Calculated properties

Crystal & Symmetry & Case & Functional & Remark & Surface energy [J/m²] & expt. \\
\hline
tin sulfide (SnS2) & Fd-3m & (001) slab, film thickness 5.2 Å & DFT (PBEsol) & - & 0.4 & - \\
cadmium mercury telluride (Cd4HgTe5) & Imm2 & (100) slab, film thickness 9.2 Å & PET-OMat-S (machine-learned potential) & - & 0.2 & - \\
Si3C & Pmn21 & (100) slab, film thickness 6.7 Å & DFT (PBEsol) & - & 1.4 & - \\
gadolinium nitride (GdN) & Fm-3m & (001) slab, film thickness 15.0 Å & SevenNet-l3i5 (machine-learned potential) & - & 0.8 & - \\
silver aluminum telluride (AgAlTe2) & R-3m & (11-20) slab, film thickness 4.1 Å & PET-OMAD-S (machine-learned potential) & - & 0.2 & - \\
rock salt MgS & Fm-3m & (110) slab, film thickness 11.0 Å & PET-OMAD-S (machine-learned potential) & - & 1.0 & - \\
Zr2Al & I4/mcm & (101) surface, 16.9 Å film & DFT (PBE) & - & 1.6 & - \\
δ-WN & P-6m2 & (11-20) surface, 4.3 Å film & DFT (PBE) & - & 1.9 & - \\
hexagonal LaCl3 & - & (0001) slab, film thickness 8.7 Å & PW91 & doubtful: it includes the strain energy of another functional's geometry & 0.3 & - \\
periclase (MgO) & - & (001) slab, film thickness 8.4 Å & rSCAN & doubtful: it includes the strain energy of another functional's geometry & 1.1 & surface energy = 1.2 J/m² ((001) face, extrapolated to 0 K) \\
titanium palladium silicide (TiPdSi2) & P21/m & (010) slab, film thickness 7.0 Å & DFT (PBE) & doubtful: it includes the strain energy of another functional's geometry & 1.3 & - \\
SrHBr & P4/nmm & (100) slab, film thickness 10.5 Å & PBE+D3 & doubtful: it includes the strain energy of another functional's geometry & 0.6 & - \\
CsCl-type TlI & Pm-3m & (110) slab, film thickness 5.9 Å & PET-MAD-S 1.6 (machine-learned potential) & - & 0.1 & - \\
orthorhombic Cu2GeSe3 & Imm2 & (010) slab, film thickness 17.8 Å & PET-OMat-S (machine-learned potential) & - & 0.3 & - \\
hafnium nitride (HfN) & P63/mmc & (10-10) slab, film thickness 5.4 Å & DFT (PBEsol) & - & 2.3 & - \\
AuTl2 intermetallic & I4/mcm & (101) slab, film thickness 8.9 Å & DFT (PBE) & doubtful: it includes the strain energy of another functional's geometry & 0.4 & - \\
Rb2SiF6 & Fm-3m & (110) surface, 9.2 Å film & r2SCAN meta-GGA & - & 0.2 & - \\
Ti4CN3 & C2/m & (010) slab, film thickness 4.5 Å & PET-OMat-S (machine-learned potential) & - & 3.0 & - \\
lithium antimonide (Li3Sb) & P63/mmc & (11-20) slab, film thickness 9.1 Å & DFT (PBE) & doubtful: it includes the strain energy of another functional's geometry & 0.6 & - \\
MgZn2O3 & Immm & (001) surface, 9.0 Å film & MACE-MPA-0 (machine-learned potential) & - & 1.4 & - \\
PtCuAl4 intermetallic & Cmme & (110) slab, film thickness 6.7 Å & EAM (force field) & - & 1.3 & - \\
GaAlNP & R3m & (11-20) slab, film thickness 8.7 Å & PET-MAD-S 1.6 (machine-learned potential) & - & 0.5 & - \\
A-La2O3 & - & (0001) slab, film thickness 18.6 Å & r2SCAN+rVV10 & doubtful: it includes the strain energy of another functional's geometry & 1.0 & - \\
magnesium zinc telluride (MgZn2Te3) & P3m1 & (11-20) slab, film thickness 4.4 Å & PET-MAD-S 1.6 (machine-learned potential) & - & 0.3 & - \\
hafnium zirconium nitride (HfZrN2) & I41/amd & (001) slab, film thickness 6.8 Å & r2SCAN meta-GGA & doubtful: it includes the strain energy of another functional's geometry & 1.6 & - \\
sudburyite (PdSb) & - & (11-20) slab, film thickness 6.1 Å & revPBE & doubtful: it includes the strain energy of another functional's geometry & 0.7 & - \\
zinc oxide (ZnO) & F-43m & (110) slab, film thickness 9.8 Å & PBE+D4 & doubtful: it includes the strain energy of another functional's geometry & 1.1 & - \\
chalcopyrite MgSiN2 & I-42d & (110) surface, 9.8 Å film & MACE-MPA-0+D3(BJ) (machine-learned potential) & - & 2.8 & - \\
hafnium zirconium nitride (HfZr2N3) & P-3m1 & (10-10) slab, film thickness 11.1 Å & DFT (PBEsol) & - & 2.8 & - \\
lithium tantalum niobium oxide (Li2TaNbO6) & Amm2 & (010) slab, film thickness 10.0 Å & DFT (PBE) & - & 0.2 & - \\
Ga3PAs2 & I-4m2 & (100) surface, 4.0 Å film & DFT (PBEsol) & - & 0.6 & - \\
W3Mo4 & C2/m & (001) surface, 15.7 Å film & PET-MAD-S 1.6 (machine-learned potential) & - & 3.4 & - \\